Computed values

Formula; Symmetry; Functional; Result
Cu3NbSe2S2; Cmm2, #35; r²SCAN shifted to the HSE06 gap; "refractive index extrapolated to infinite wavelength 2.63; ε∞ 6.90; RI at 589 nm 2.87; static electronic birefringence 0.058; Δn(589 nm) 0.079; direct absorption edge (α = 1 μm⁻¹) 2.94 eV"
Fe7Ti5O18; P1, #1; r²SCAN+U; "hole band mass in a direction inclined at 19° to [100] 7.5 m0; effective hole mass 8° away from the [111] direction 14 m0; effective hole mass 16° away from the [01−1] direction 33 m0"
CaCdBr4; C2/m, #12; r²SCAN+rVV10; conduction-band effective mass 0.38 m0
Rb2MnFeCl6; Immm, #71; r²SCAN+U+rVV10; "number of 4p electrons per rubidium atom in filled states 6.0; occupied Rb 4p band center relative to the valence band maximum -9.54 eV; number of 3d electrons per manganese atom in filled states 5.2; occupied Mn 3d band center relative to the valence band maximum -3.11 eV; number of 3d electrons per iron atom in filled states 6.2; occupied Fe 3d band center relative to the valence band maximum -3.57 eV"